## bixbyite In2O3 (Ia-3), Ga on In's site next to a vacancy of In, on the In site with 6 O neighbours at a mean 2.18 Å and the In site with 6 O neighbours at a mean 2.19 Å, net spin 1 μB at charge -2 and 0 μB at charge -3, in a metastable form at charge -2
DD-r2SCAN results
remark: one charge is never the lowest (negative U); such values missed their lab check
vertical photoionization energy (electron release from charge -3): 2.35 eV

## quartz (silicon dioxide) (P3221), Al–As defect pair (Al_Si–As_Si), net spin moment: 0 μB for charge 0, 1 μB for charge -1
HISS results
remark: one charge is never the lowest (negative U); such values missed their lab check
vertical photoionization energy (electron release from charge -1): 5.60 eV
vertical emission energy if radiative (hole capture at charge -1): 3.38 eV

## Ge (germanium), Ga–S defect pair (Ga_Ge–S_Ge), net spin moment: 1 μB for charge 0, 0 μB for charge -1
HISS results
remark: it has rearranged away from the named sites; such values missed their lab check
vertical photoionization energy (electron release from charge -1): 0.81 eV
vertical emission energy if radiative (hole capture at charge -1): 0.26 eV

## diamond cubic Si (Fd-3m), interstitial Si, net spin 0 μB at charge +2 and 1 μB at charge +1
r²SCAN results
remark: one charge is never the lowest (negative U); such energies were too low in their lab check
vertical photoionization energy (electron release from charge +1): 0.71 eV
vertical emission energy if radiative (hole capture at charge +1): 0.06 eV